Calculated properties

With r2SCAN, we obtain for SrF2 (Fm-3m, no. 225) (C1 fluorite lattice, fully relaxed shear along [110] on the (001) plane) a d(F–F) (most elongated F–F bond, shear strain γ = 17.5%) of 3.042 angstrom and a d(F–F) (most elongated F–F bond, shear strain γ = 21%) of 3.115 angstrom. With LDA on r2SCAN+rVV10 geometries, we obtain for a substrate-free film of 5 cation planes cleaved parallel to (111) from a rhombohedral HfO2 crystal (R3) (indexed on a 5.1 × 5.1 × 5.1 Å cell, 1 HF adsorbed on each face per 44 Å² cell, faces labelled by the as-cut polarization) (remark: not checked against measurements; the film left that phase as it relaxed, and what it became depends on the search; sensitive to the arrangement of H) an E_vac(P+ face) − E_vac(P− face) of 0.00 eV. With TASK on r2SCAN geometries, we obtain for GaP (F-43m) with Cd on 1.56% of the Ga sites (3.9×10²⁰ cm⁻³) (periodic array of neutral dopants, at the undoped r2SCAN lattice, no spin-orbit coupling) (remark: not checked against measurements) an energy shift upon doping of the lowest component of the split valence band maximum of -0.398 eV, a VBM spectral weight (lowest split component) of 11 %, a valence band edge shift due to doping (second split component from the bottom) of 0.098 eV and a SW of the 2nd-lowest VBM sublevel of 88 %. Calculations on gaseous HfO(OH) (name: hydroxooxohafnium) with binary-encounter-Bethe (BEB) theory on G0W0 levels//ωB97X-D3(BJ) (remark: not checked against measurements) yield a maximum total electron-impact ionization cross section of 8.96 Å² and a peak position of the electron-impact ionization cross section of 76 eV. Calculations on hydrogen interstitial (H_i) in amorphous In-Ge oxide with In:Ge = 5:1 (independent structural model 4 with 155 atoms) with r2SCAN + transition-state theory (remark: a learned potential made the glass; the activation energy is too high, to judge by measurements on In-Ga-Zn oxides) yield a log10 D (cm²/s) at 100 °C, q = +1 of -17.6, a log10 D (cm²/s) at 200 °C, q = +1 of -14.3, a log10 D (cm²/s) at 300 °C, q = +1 of -12.2 and a log10 D (cm²/s) at 400 °C, q = +1 of -10.8. With HISS, we obtain for a hydrogen–gallium defect pair (H_i–Ga_Al) in alpha-Al2O3 (R-3c, no. 167) (spin magnetic moments of 0 and 1 μB in charge states +1 and 0, respectively, metastable in charge state +1) (remark: one charge is never the lowest (negative U); such values missed their lab check) a structural relaxation energy of the q = +1 state from the atomic positions of the q = 0 state of 4.77 eV. With ωB97M-V/SMD//B3LYP-D4, we obtain for the second transition state in the aqueous cleavage of the Si-O bond of Si(CH3)(OH)2-OSi(OH)3 (a cluster model of a low-k organosilicate) by water (helped by NH3) (3 further explicit waters, etchant at 1 mol/L, associative path; at this point: Si-O breaks) a Si(central)–O(leaving) Wiberg index of 0.21, an IAO net charge q(Si) of the central atom of 1.80 e and a q_IAO(leaving O) of -1.05 e. Calculations on an excess Ga atom in non-crystalline Al3O3N (midgap Fermi level) with r2SCAN (remark: not checked against measurements; a learned potential made the glass) yield a most stable charge state of 1 e. Calculations on the etch step CHF3(g) → CHF2 (on 1 S) + F (on 1 Zn) (CHF3 breaking its C-F bond) on bare zinc-blende ZnS(110) (in-plane supercell area: 1.22 nm2) with transition-state theory on RPBE//r2SCAN+rVV10 (remark: not checked against measurements) yield a log10(rate/s⁻¹) per free site, from the gas at 1 Torr and 25 °C of -32.6, a log10(rate/s⁻¹) per free site, from the gas at 1 Torr and 250 °C of -17.9 and a log10(rate/s⁻¹) per free site, from the gas at 1 Torr and 600 °C of -9.8. With r2SCAN+rVV10, we obtain for the reaction Br* + H* → HBr(g) (recombinative desorption) at the two atoms of the upper terrace's last dimer (Si-Br and Ge-H) on otherwise clean Si(001)-2×1 with rebonded SB steps (4.73 nm² cell) (remark: this method missed its lab check on barriers; a structure isn't fully relaxed; no saddle was found; other bonds change too; the steps were kept buckled, though a level form with spins is lower in some methods) an activation energy E_a of 2.46 eV and an overall reaction barrier, maximum energy rise from any state to a subsequent state, including product desorption of 2.46 eV. Calculations on O vacancy close to the Ge(001)/Al2O3 interface (6.0 Å into the amorphous Al2O3 from interface 1, the upper (001) face of Ge against Al2O3, total charge +1, reaction: H in the O vacancy → the vacancy + H on a nearby anion) with HISS (remark: one path at one site in one model; a route with other bond changes is lower; an end point may not be fully relaxed; more than one step, with one saddle converged; the path dips below its start; not checked against measurements) yield a barrier for the forward reaction of 2.71 eV. With r2SCAN, we obtain for interstitial C near the interface of nitrided SiO2 on the polar faces of 4H-SiC (5.6 Å into the amorphous SiO2 from interface 2, the C face, (000-1), of 4H-SiC against nitrided SiO2, bonded to 2 O + 1 Si at charge +2, bonded to 1 O + 2 Si at charge -2) (remark: one site in one model; a metastable level in HSE06; includes a wider rearrangement of the stack; the same calculation in HSE06 missed its lab check) a thermodynamic charge-state transition energy (+1/0) measured from the valence band top of 4H-SiC of 0.29 eV. With HSE06, we obtain for an extra H₂O molecule, whole or dissociated into two OH groups, in amorphous Ga-Zn oxide (Ga:Zn = 1:1) (at a site beside a void where it rests at charge 0 as two hydroxyls, with O bonded to Zn at 2.01 Å, Zn at 2.04 Å, Zn at 2.07 Å, and O bonded to Zn at 1.95 Å, Zn at 1.97 Å, Zn at 2.15 Å, Fermi level at the conduction band minimum, against water vapour) (remark: a learned potential made the glass; not checked against measurements, and a related check on crystals missed; without dispersion; one site in one model; includes a lasting rearrangement of the glass) a ΔE_f (charge 0) of -1.39 eV. With r2SCAN+rVV10//rev-vdW-DF2, we obtain for the dissociation of CH3* into CH2* and H* on the Si-terminated NbSi2(10-12) surface precovered with 11.7 Si atoms/nm² (periodic surface cell of 1.53 square nanometres) (remark: not checked against measurements; the layer has a lower arrangement that the search missed) a ΔE_rxn (species adsorbed separately) of -0.22 eV. With r2SCAN+rVV10, we obtain for the band of the symmetric Si-Cl stretch of Cl bonded to Si (mixed with the Si-Si stretch of Si bonded to three Cl and Si; the highest in wavenumber of 3 such; one mode per cell) at the reacting site before the step O-H* + O-Si(SiCl3)Cl2* → (O)2Si(SiCl3)Cl* + HCl (earlier: Si2Cl6 binds at O-H and loses Cl as HCl; SiCl3 = trichlorosilyl) on a-InGaZnO4 surface at a coverage of 6.9 OH/nm² (slab model with a cell area of 1.2 nm²) (remark: such values missed their lab check in r2SCAN+rVV10; one small patch, and a learned potential made the glass) a harmonic vibrational wavenumber ν̃ of 609 cm-1 and a ν̃_harm with H replaced by ²H of 613 cm-1. Calculations on an O atom (bonded to 4 Ga; 2.54 Å from the defect) at an O vacancy holding two H (charge 0; as two H on metals; the missing O was bonded to 1 In, 2 Ga and 1 Zn; nearest metals Ga at 2.0 Å, Ga at 2.2 Å, In at 2.3 Å, Zn at 2.8 Å and Ga at 3.4 Å) in a-InGaZnO (In:Ga:Zn = 2:3:1) with r2SCAN (remark: not checked against measurements; a learned potential made the glass; with the core hole its sign may differ) yield an O 1s XPS binding energy shift (initial-state approximation) referenced to the mean of all O sites in the defect-free film of 0.05 eV and a change in the atom's initial-state O 1s binding energy on introducing the defect of -0.11 eV.